Simulation summary

Within PBE, a neutral missing In atom in InAlO3 (R3c, rhombohedral) (40 atoms per supercell, pure elements as reference) is found to have a ΔE_f of 7.62 eV.
A (11-20) slab of AuSbTe2 (R3m, rhombohedral) (8.3 Å slab) was studied in MACE-MPA-0 (machine-learned potential), where its surface energy equals 0.24 J m-2.
Within LDA, Pb substituting for Al (site 3 of 4) in kyanite (Al2SiO5) (P-1) (1 in 8) (remark: doubtful) is found to have a net spin magnetic moment per cell of 0.487 μB and a maximum local spin moment of 0.133 μB.
A (11-20) slab of ordered Ta0.5Nb0.5C (P-6m2, hexagonal) (7.3 Å slab) was studied in r²SCAN, where its work function Φ equals 4.03 eV.